Calculated properties

Crystal, Space group, Method, Result, experiment
NO2SrTa, Pmn21, r²SCAN shifted to the HSE06 gap, refractive index in the long-wavelength limit 2.39; clamped-ion dielectric permittivity ε(∞) 5.72; index of refraction at 589 nm 2.58; long-wavelength birefringence 0.381; birefringence Δn at 589 nm 0.631; photon energy at which the direct absorption coefficient reaches 1 μm⁻¹ 2.39 eV, -
Cs2F12NaRh3, R-3m, r²SCAN shifted to the HSE06 gap, refractive index in the long-wavelength limit 1.67; clamped-ion dielectric permittivity ε(∞) 2.80; index of refraction at 589 nm 1.72; long-wavelength birefringence 0.058; birefringence Δn at 589 nm 0.089; Abbe coefficient 19, -
BiSe2, C2/m, r²SCAN shifted to the HSE06 gap with spin–orbit coupling, refractive index in the long-wavelength limit 4.19; clamped-ion dielectric permittivity ε(∞) 17.5; index of refraction at 589 nm 3.91; long-wavelength birefringence 0.554; birefringence Δn at 589 nm 1.085; photon energy at which the direct absorption coefficient reaches 1 μm⁻¹ 0.80 eV, -
MnO7P2Ra, P-1, r²SCAN+U shifted to the HSE06 gap, refractive index in the long-wavelength limit 1.68; clamped-ion dielectric permittivity ε(∞) 2.81; index of refraction at 589 nm 1.69; long-wavelength birefringence 0.019; birefringence Δn at 589 nm 0.020; Abbe coefficient 71, -
Cl6Cs2Hf, Fm-3m, r²SCAN+rVV10 shifted to the HSE06 gap, refractive index in the long-wavelength limit 1.76; clamped-ion dielectric permittivity ε(∞) 3.10; index of refraction at 589 nm 1.79; Abbe coefficient 36; photon energy at which the direct absorption coefficient reaches 1 μm⁻¹ 5.66 eV; calculated optical absorption onset relative to Eg 0.13 eV, -
C14H13AgClN5O4, P21/m, r²SCAN+rVV10 shifted to the HSE06 gap, refractive index in the long-wavelength limit 1.84; clamped-ion dielectric permittivity ε(∞) 3.37; index of refraction at 589 nm 1.92; long-wavelength birefringence 0.530; birefringence Δn at 589 nm 0.663; Abbe coefficient 11, -
Na2(BF4)F, I41/amd, r²SCAN shifted to the HSE06 gap, refractive index in the long-wavelength limit 1.29; clamped-ion dielectric permittivity ε(∞) 1.67; index of refraction at 589 nm 1.29; long-wavelength birefringence 0.008; birefringence Δn at 589 nm 0.008; Abbe coefficient 130, -
As3Ca3Ga, Pnma, r²SCAN shifted to the HSE06 gap, refractive index in the long-wavelength limit 3.06; clamped-ion dielectric permittivity ε(∞) 9.36; index of refraction at 589 nm 3.51; long-wavelength birefringence 0.071; birefringence Δn at 589 nm 0.168; photon energy at which the direct absorption coefficient reaches 1 μm⁻¹ 1.31 eV, -
MgCrO3, P-1, r²SCAN+U shifted to the HSE06 gap, refractive index in the long-wavelength limit 2.24; clamped-ion dielectric permittivity ε(∞) 5.00; index of refraction at 589 nm 2.41; long-wavelength birefringence 0.345; birefringence Δn at 589 nm 0.473; photon energy at which the direct absorption coefficient reaches 1 μm⁻¹ 2.44 eV, -
BiCd2O6P, Cmc21, r²SCAN shifted to the HSE06 gap, refractive index in the long-wavelength limit 1.95; clamped-ion dielectric permittivity ε(∞) 3.80; index of refraction at 589 nm 1.99; long-wavelength birefringence 0.071; birefringence Δn at 589 nm 0.080; Abbe coefficient 32, -
RbTaWO6, Ima2, r²SCAN shifted to the HSE06 gap, refractive index in the long-wavelength limit 2.03; clamped-ion dielectric permittivity ε(∞) 4.11; index of refraction at 589 nm 2.09; long-wavelength birefringence 0.063; birefringence Δn at 589 nm 0.074; Abbe coefficient 23, -
Cl6GeTlV, P312, r²SCAN+U+rVV10 shifted to the HSE06 gap, refractive index in the long-wavelength limit 2.04; clamped-ion dielectric permittivity ε(∞) 4.16; index of refraction at 589 nm 1.99; long-wavelength birefringence 0.142; birefringence Δn at 589 nm 0.034; photon energy at which the direct absorption coefficient reaches 1 μm⁻¹ 1.90 eV, -
AcS4U, C2/c, r²SCAN+rVV10 shifted to the HSE06 gap, refractive index in the long-wavelength limit 2.58; clamped-ion dielectric permittivity ε(∞) 6.64; index of refraction at 589 nm 2.78; long-wavelength birefringence 0.304; birefringence Δn at 589 nm 0.359; photon energy at which the direct absorption coefficient reaches 1 μm⁻¹ 2.48 eV, -
AgF6K2Rh, Fm-3m, r²SCAN shifted to the HSE06 gap, refractive index in the long-wavelength limit 1.69; clamped-ion dielectric permittivity ε(∞) 2.85; index of refraction at 589 nm 1.73; Abbe coefficient 19; photon energy at which the direct absorption coefficient reaches 1 μm⁻¹ 4.47 eV; calculated optical absorption onset relative to Eg 0.72 eV, -
C18H20Cu2I2N2O4S2, P-1, r²SCAN+rVV10 shifted to the HSE06 gap, refractive index in the long-wavelength limit 1.94; clamped-ion dielectric permittivity ε(∞) 3.74; index of refraction at 589 nm 1.93; long-wavelength birefringence 0.207; birefringence Δn at 589 nm 0.259; photon energy at which the direct absorption coefficient reaches 1 μm⁻¹ 1.34 eV, -
scheelite-type ScVO4, I41/a, r²SCAN shifted to the HSE06 gap, refractive index in the long-wavelength limit 2.32; clamped-ion dielectric permittivity ε(∞) 5.38; index of refraction at 589 nm 2.41; long-wavelength birefringence 0.177; birefringence Δn at 589 nm 0.200; Abbe coefficient 21, -
F4HNP2, P21/c, r²SCAN+rVV10 shifted to the HSE06 gap, refractive index in the long-wavelength limit 1.58; clamped-ion dielectric permittivity ε(∞) 2.50; index of refraction at 589 nm 1.60; long-wavelength birefringence 0.091; birefringence Δn at 589 nm 0.101; Abbe coefficient 41, -
O5PbSiZr, C2/c, r²SCAN shifted to the HSE06 gap with spin–orbit coupling, refractive index in the long-wavelength limit 2.03; clamped-ion dielectric permittivity ε(∞) 4.12; index of refraction at 589 nm 2.08; long-wavelength birefringence 0.063; birefringence Δn at 589 nm 0.067; Abbe coefficient 28, -
FeInF6, R-3, r²SCAN+U shifted to the HSE06 gap, refractive index in the long-wavelength limit 1.52; clamped-ion dielectric permittivity ε(∞) 2.30; index of refraction at 589 nm 1.53; long-wavelength birefringence 0.007; birefringence Δn at 589 nm 0.008; Abbe coefficient 47, -
alpha-F2HK, I4/mcm, r²SCAN shifted to the HSE06 gap, refractive index in the long-wavelength limit 1.37; clamped-ion dielectric permittivity ε(∞) 1.88; index of refraction at 589 nm 1.37; long-wavelength birefringence 0.020; birefringence Δn at 589 nm 0.020; Abbe coefficient 130, "refractive index 1.342 (single crystal, at 589 nm, along c)"
Ir4La9O24Rb, I4/m, r²SCAN shifted to the HSE06 gap, refractive index in the long-wavelength limit 2.46; clamped-ion dielectric permittivity ε(∞) 6.04; index of refraction at 589 nm 2.20; long-wavelength birefringence 0.138; birefringence Δn at 589 nm 0.317; photon energy at which the direct absorption coefficient reaches 1 μm⁻¹ 1.51 eV, -
Hf3Pd4Sb4, I-42m, r²SCAN shifted to the HSE06 gap, refractive index in the long-wavelength limit 4.01; clamped-ion dielectric permittivity ε(∞) 16.1; index of refraction at 589 nm 4.99; long-wavelength birefringence 0.030; birefringence Δn at 589 nm 0.307; photon energy at which the direct absorption coefficient reaches 1 μm⁻¹ 1.42 eV, -
CuLaS3Sn, P21/m, r²SCAN shifted to the HSE06 gap, refractive index in the long-wavelength limit 2.91; clamped-ion dielectric permittivity ε(∞) 8.47; index of refraction at 589 nm 3.37; long-wavelength birefringence 0.233; birefringence Δn at 589 nm 0.548; photon energy at which the direct absorption coefficient reaches 1 μm⁻¹ 1.99 eV, -
BeTe, P42/mnm, r²SCAN shifted to the HSE06 gap, refractive index in the long-wavelength limit 2.55; clamped-ion dielectric permittivity ε(∞) 6.49; index of refraction at 589 nm 2.69; long-wavelength birefringence 0.049; birefringence Δn at 589 nm 0.070; Abbe coefficient 15, "BeTe (F-43m): refractive index 2.65 (at 589 nm); BeTe (zinc blende, F-43m): electronic permittivity 7 (298 K, infrared reflection)"